Simulation summary

Formula	Space group	Case	Method	Remark	Electron effective mass [m_e]
Al6PAs5	Pm	-4.5% biaxial strain in the (001) plane, other dimensions held	PBEsol	-	0.29
zirconium titanate (ZrTiO$_4$)	Cmmm	(001) plane strained biaxially by -1%	vdW-DF-C09	doubtful	0.91